Computed values

Crystal, Case, Functional, Remark, WF after adsorption [eV]
pristine Rh(111), "adsorbed product of the step SiCl4 → SiCl3* + Cl*, coverage 1.01 per nm²", r2SCAN on r2SCAN+rVV10 geometries, the product may have lower forms, 5.16
pristine Ta(110), "intact adsorbed EtSH, coverage 0.81 per nm²", r2SCAN on r2SCAN+rVV10 geometries, "at best metastable, as a reacted form is lower", 4.04
pristine Ir(111), "intact adsorbed WOCl4, coverage 0.98 per nm²", r2SCAN on r2SCAN+rVV10 geometries, "partly dissociated, with a bond stretched by over 18%; at best metastable, as a reacted form is lower", 5.71
"bare θ-TaN(0001), ending in Ta", "reacted MoCl5 (split into Cl2Mo (on Ta) and 3 × Cl (on Ta)), coverage 1.12 per nm²", r2SCAN on r2SCAN+rVV10 geometries, "the surface is metastable, as it has a lower form; other products may be lower", 4.93
Ru(0001) surface with a monolayer of hydrogen adsorbed at fcc hollow sites, "intact adsorbed SiF2, coverage 0.99 per nm²", r2SCAN on r2SCAN+rVV10 geometries, a bond of the surface opens, 5.35
pristine Mo(110), "adsorbed product of the step AlHMe2 → AlMe2* + H*, coverage 0.89 per nm²", r2SCAN on r2SCAN+rVV10 geometries, the product may have lower forms, 4.38
pristine Co(0001), "reacted WCl6 (split into Cl4W (on Co) and 2 × Cl (on Co)), coverage 1.19 per nm²", r2SCAN on r2SCAN+rVV10 geometries, other products may be lower, 4.93
pristine W(110), "intact adsorbed BuNH2, coverage 0.88 per nm²", r2SCAN on r2SCAN+rVV10 geometries, -, 3.77
"clean (010)-oriented NiSi surface (Pnma convention, b shorter than a and c)", "intact adsorbed W(NtBu)2(NMe2)2, coverage 0.44 per nm²", r2SCAN on r2SCAN+rVV10 geometries, "the thin slab distorts; the surface is metastable, as it has a lower form; partly dissociated, with a bond stretched by over 18%", 3.59
pristine Al(111), "reacted H2O2 (split into H2O (on Al) and O (on Al)), coverage 0.91 per nm²", r2SCAN on r2SCAN+rVV10 geometries, other products may be lower, 3.38
clean C54-TiSi2(001) slab, "intact adsorbed BH3, coverage 0.64 per nm²", r2SCAN on r2SCAN+rVV10 geometries, "the thin slab distorts; the surface is metastable, as it has a lower form; a bond of the surface opens", 4.03
clean TiN(100) surface, "intact adsorbed TaF5, coverage 0.86 per nm²", r2SCAN on r2SCAN+rVV10 geometries, -, 4.07